Computed values

Task: estimate the HSE06 result for the vacancy–Mg complex (V_O–Mg_Ti) in antiferrodistortive SrTiO₃ (charge +1, spin 1/2, on the O site with 4 Sr and 2 Ti at a mean 2.49 Å, about C1 symmetry, nucleus: Ti with 5 O at 1.76 to 1.95 Å, 1.94 Å from the atom with the most spin) (remark: this charge is never the stable one; some of the distortion may be the host's own).
Answer: l = 1 component of the spin population in the atom's PAW sphere -0.004 electrons and d-projected spin magnetization within the atom's PAW sphere -0.038 electrons

Task: estimate the r2SCAN result for an additional cobalt atom in the amorphous GeSe matrix (charge +1, Fermi level at mid-gap, mean over cells' lowest sites) (remark: not checked against measurements; a learned potential made the glass; charge or spin leaves the guest in some cells).
Answer: solution energy with bulk cobalt as the reference state 0.02 eV and incorporation energy relative to an isolated Co atom -4.61 eV

Q: What does rev-vdW-DF2 give for trigonal SnS₂ in P3̄m1, trigonal (1T polytype, in shear on (0001) along [1-100], other stresses relaxed) (remark: the indices depend on the axes' setting, which may be turned 180° about c from the usual one)?
A: The true shear stress at a shear strain of 1.4% is 0.13 GPa, the true shear stress at a shear strain of 3.5% is 0.28 GPa, the true shear stress at a shear strain of 7% is 0.42 GPa, the true shear stress at a shear strain of 8.8% is 0.43 GPa, the true shear stress at a shear strain of 10.5% is 0.43 GPa and the true shear stress at a shear strain of 14% is 0.31 GPa.

Q: What does PBEsol on r2SCAN+rVV10 geometries give for an MFM capacitor at 0 V (ferroelectric: tetragonal P4mm PbTiO₃ (001), both electrodes: Au (001)) (17 cation planes thick, ending in TiO2, fcc Au strained to fit the film, abrupt single-domain model) (remark: the same calculation in r2SCAN+rVV10 missed its lab check; the electrode is strained by up to 5.7%; sensitive to the k-mesh; a band edge is near the Fermi level in r2SCAN+rVV10, so carriers may spill into the film; includes any change in the interface's bonding)?
A: The electron barrier with polarization pointing away from the electrode minus that with it pointing toward the electrode is 0.83 eV.

Task: estimate the r2SCAN+rVV10 result for layered hexagonal (held flat) AlN with Mg on 16.7% of the cation sites and Ti on 16.7% of the cation sites (clamped to the wurtzite phase's (0001) plane at -1% biaxial strain, one quasi-random Al32Mg8Ti8N48 cell) (remark: not checked against measurements).
Answer: lattice parameter a 3.154 Å and lattice constant c 4.454 Å

Q: What does ωB97M-V/SMD//B3LYP-D4 give for Ge–Se oxidation by Br₂(aq) in GeSe modeled as the GeH₂(OH)-SeGeH₃ cluster (3 further explicit waters, etchant at 1 mol/L, multistep oxidation) (remark: this method missed its lab check; no saddle was found, so a constrained structure stands in for it)?
A: The electronic energy of the Se–Br bond-forming first transition state with respect to the separated reactants is -37.1 kJ mol⁻¹ and the electronic energy of the second transition state relative to the separated reactants (Ge-O forms, Ge-Se breaks and Br-Br breaks) is -57.8 kJ/mol.

Q: What does PBEsol on HSE06 geometries give for the Ti–O complex (Ti_Al–O_N) in AlN (charge 0, spin 1, about Cs symmetry, nucleus: N with 3 Al at 1.85 to 1.86 Å and 1 Ti at 2.14 Å, 2.14 Å from the atom with the most spin)?
A: The a_iso(¹⁴N) is -2.51 MHz, the axial part b of the ¹⁴N hyperfine interaction (A∥ = a_iso + 2b) is 0.45 MHz, the ¹⁴N quadrupole coupling constant e²qQ/h is -0.16 MHz and the ∫(ρ↑ − ρ↓) dV over the atom's Voronoi cell is 0.039 electrons.

Q: What does HSE06 give for the near-interfacial S_Si defect with H incorporated in Si₄O₅N₂-on-Si(001) (2.9 Å into the Si from interface 1) (remark: one site in one model; shallow levels aren't counted)?
A: The charge state of lowest formation energy with E_F at the silicon valence band edge is 1 e and the q at E_F = E_CBM of Si is 0.00 e.

Task: estimate the HSE06 result for the P21/c monoclinic phase of Hf₀.₇₅Zr₀.₂₅O₂ with Gd dopants at 6.25% of cation sites and charge-neutralizing O vacancies at 1.56% of sites (stress-free, one quasi-random Hf23Zr7Gd2O63 cell) (remark: not checked against measurements).
Answer: shortest pseudocubic lattice parameter 5.170 Å, length of the middle pseudocubic axis 5.193 Å and longest cell edge in the pseudocubic setting 5.335 Å

Task: estimate the r2SCAN+rVV10 result for held-flat layered hexagonal AlN with P on the anion site at 8.33% occupancy (stress-free, Al48P4N44 cell).
Answer: Q_Bader(Al), mean 2.51 e, Q_Bader(N), mean -2.51 e and Q_Bader(P), mean -2.47 e

Q: What does RPBE//rev-vdW-DF2 give for the surface reaction TiI₄* → TiI₃* + I* on the silicon-terminated (111) face of C54-phase TiSi₂ at an initial N(CH₃)₂ coverage of 3.7 per nm² (1.36 nm² cell) (remark: the surface itself rearranges; the layer rearranges into a higher form than its reference, and a lower one may exist; it binds differently on the clean surface; the clean surface's value is doubtful)?
A: The transition-state destabilisation relative to the clean surface, both energies referenced to the gas (positive = less stable) is 3.25 eV.

Q: What does RPBE//rev-vdW-DF2 give for the reaction 2 Ni(iPr-dad)2(g) + 3 Al(C2H5)3(g) → Ni2Al3(s) + 8 CH3CCH(g) + 9 C2H4(g) + 8 HCN(g) + 33/2 H2(g) (iPr-dad: 1,4-diisopropyl-1,4-diazabutadiene) (remark: this method missed its lab check, putting depositions too far uphill)?
A: The electronic reaction energy ΔE_r is 30.32 eV, the Δ_rG at 200 °C, p_i = 1 bar for every gas is -0.55 eV, the Δ_rG at 300 °C, p_i = 1 bar for every gas is -5.89 eV and the Δ_rG at 400 °C, p_i = 1 bar for every gas is -11.23 eV.

Q: What does PBEsol give for the band of the antisymmetric C-H stretch of CH3 bonded to N (mixed with the C-H stretch of CH3 bonded to Si and W; 2 modes per cell) at the reacting site after the step SiMe3(NMe2) → SiMe3* + NMe2* on bare W(110) surface (1.1 nm² cell) (remark: the product may have lower forms)?
A: The mean bond length ⟨r⟩ of the stretching bonds is 1.109 Å.

Task: estimate the LC-ωPBE-D3(BJ)/SMD//B3LYP-D4 result for Ga–P oxidation by H₂O₂(aq) in GaP modeled as the Ga(OH)₂(H₂O)-PH₂ cluster (2 further explicit waters, etchant at 1 mol/L, multistep oxidation) (remark: this method missed its lab check; includes the metal's uptake of water; the metal may hold too few waters).
Answer: ΔG of the reactant complex vs. separated reactants (25 °C) -1.9 kJ mol⁻¹, ΔG(separated reactants → TS1) for Ga-O formation with 2 H transfers at 25 °C 45.1 kJ mol⁻¹, relative Gibbs energy of intermediate 1 (bond intact, new group other than H2O on the metal center, 25 °C, separated reactants = 0) 5.9 kJ mol⁻¹, G_rel of the 2nd TS (2 H transfers, T = 25 °C, zero at isolated reactants) 57.4 kJ mol⁻¹, ΔG(IM2) relative to isolated reactants (bond unbroken, new metal-bound group other than H₂O, T = 25 °C) 16.9 kJ mol⁻¹ and relative Gibbs free energy G_rel of TS3 versus separated reactants, P-O formation, Ga-P and O-O bond breaking and H transfer, 25 °C 107.5 kJ mol⁻¹

Q: What does HSE06 give for an Ag atom occupying an In lattice site in InP (net spin 1 μB at charge -1 and 0 μB at charge -2) (remark: such energies were too low in their lab check)?
A: The vertical emission energy for radiative capture of an electron by the defect in charge state -1 is 0.57 eV, the vertical absorption energy for exciting an electron from the defect at charge -2 to the conduction band is 0.83 eV, the vertical emission energy for radiative capture of a hole by the defect in charge state -2 is 0.52 eV and the vertical photoionisation energy for hole release from charge state -1 is 0.77 eV.

Q: What does r2SCAN give for a missing oxygen atom with 2 added hydrogen atoms near the Al₀.₂₅Ga₀.₇₅N(0001)/Al₂O₃ interface (0.8 Å into the amorphous Al2O3 from interface 1, the Ga face, (0001), of Al0.25Ga0.75N against Al2O3) (remark: one site in one model; a nearby site is lower; a lower state of another sort isn't counted; a lower structure may be missing; the passivant doesn't stay bonded at the defect; includes a wider rearrangement of the stack; its depth differs with its charge; not checked against measurements)?
A: The binding energy (positive if bound) relative to 2 separate atoms of interstitial H 4.8 Å into the amorphous Al2O3 (Fermi level at the VBM of Al0.25Ga0.75N) is -1.68 eV.

Task: estimate the r2SCAN-D4/SMD//B3LYP-D4 with no outer waters and a literature proton hydration energy result for the aqueous equilibrium [Cu(C3H4N2)2(H2O)4]²⁺ ⇌ [Cu(C3H4N2)2(OH)(H2O)2]⁺ + H2O + H⁺ (ligand, in any protonation state: pyrazole) (remark: the same calculation in ωB97M-V/SMD missed its lab check; the method's mean absolute error on like measurements is 4.0 log units).
Answer: acid dissociation constant (pKa) at 25 °C 4.3

Task: estimate the rev-vdW-DF2 result for WS₂ (3 ML, layer sequence AbA BcB AbA) (sites lettered from the bottom, anions in capitals) (remark: not checked against measurements; this method probably binds layers somewhat too strongly).
Answer: E_b per interface 22.44 meV Å⁻²

Q: What does LAK on r2SCAN geometries give for an O atom (bonded to 2 In, 1 Ga and 1 Zn; to 2 In and 1 Ga without the defect; 3.87 Å from the defect) at interstitial H (charge +1; as a hydroxyl; nearest metals Zn at 2.3 Å, In at 2.6 Å, In at 2.6 Å, In at 2.6 Å and In at 3.0 Å) in amorphous In-Ga-Zn oxide (In:Ga:Zn = 3:1:1) (remark: such values missed their lab check; a learned potential made the glass; the structure isn't a minimum in HSE06; includes a lasting rearrangement of the glass)?
A: The ¹⁷O quadrupolar coupling constant C_Q is -2.71 MHz.

Task: estimate the HISS + transition-state theory with a kT/h prefactor result for a Ge dangling bond (backed by two Si and one Ge) near the interface of SiO2 on relaxed Si0.5Ge0.5(001) (0.5 Å into the Si0.5Ge0.5 from interface 2, total charge 0, reaction: Ge-H → H in one of that atom's back bonds) (remark: one path at one site in one model; the same calculation in HSE06 missed its lab check).
Answer: decadic logarithm of the forward rate constant in 1/s, corrected for zero-point energy, at 125 °C -7.4 and decadic logarithm of the forward rate constant in 1/s, corrected for zero-point energy, at 400 °C 1.1

Task: estimate the r2SCAN+rVV10 result for the reaction Si-C + HBr → Si-Br + H-C of one molecule with one Si-C bond in non-crystalline SiC hydrogenated to 42 at.% H (cell formula Si₄₀C₄₄H₆₀) (at one 1.92 Å bond picked as typical, with the attacked Si bonded to 4 C, and the leaving C to 2 H and 2 Si at angles of 103°, 109° and 120° to the bond, in the product) (remark: the glass is a bond-switching model).
Answer: Bader charge on the attacked Si atom 2.59 e, partial charge (Bader) on the leaving C -0.66 e, q_Bader(Br of the molecule) -0.64 e and Bader charge on the transferred H atom 0.00 e

Q: What does transition-state theory on RPBE with PBEsol's prefactor give for an isolated Cu adatom at the A-type step (square microfacet) of Pd(111) (remark: the same calculation in r2SCAN+rVV10 missed its lab check on barriers; the slab's magnetism may be an artefact)?
A: The hop frequency per pathway along the bottom of the step at 25 °C is 740000 s⁻¹, the hop frequency per pathway along the bottom of the step at 100 °C is 1.7e+07 s⁻¹, the hop frequency per pathway along the bottom of the step at 250 °C is 6.1e+08 s⁻¹ and the hop frequency per pathway along the bottom of the step at 400 °C is 4.5e+09 s⁻¹.

Q: What does r2SCAN on HSE06 geometries give for Tc on Hf's site in monoclinic HfO2 in P21/c (charge -1, spin 1, about C1 symmetry, nucleus: O with 1 Tc at 2.00 Å and 2 Hf at 2.04 to 2.07 Å, 2.0 Å from the atom with the most spin) (remark: in a test radical the isotropic part was over 25% off the all-electron value)?
A: The isotropic ¹⁷O hyperfine constant A_iso is -4.67 MHz and the axial component of the ¹⁷O hyperfine tensor, (A∥ − A_iso)/2 is -3.23 MHz.

Q: What does r2SCAN with half a core hole give for an O atom (neighbours Ga at 1.78 Å (which has 5 O), Ga at 1.78 Å (4 O); 3.88 Å from the defect) at an O vacancy (charge 0; the missing O was bonded to 2 In and 2 Ga; nearest metals Ga at 1.0 Å, Ga at 2.2 Å, In at 2.2 Å, In at 2.8 Å and Ga at 3.2 Å) in indium gallium oxide (amorphous, 1 In per 5 Ga) (1 eV broadening, energy scale calibrated to ZnO's measured peak) (remark: such values missed their lab check; a learned potential made the glass)?
A: The O K-edge onset energy (σ = 0.25 Mb) is 532.13 eV, the centroid energy of the O K-edge absorption spectrum between 528 and 548 eV is 538.86 eV, the O K-edge XAS peak position (1st of 3 peaks) is 534.4 eV, the O K-edge absorption peak energy (2nd of 3 peaks) is 537.7 eV and the O K-edge XANES peak position (peak 3 of 3) is 544.4 eV.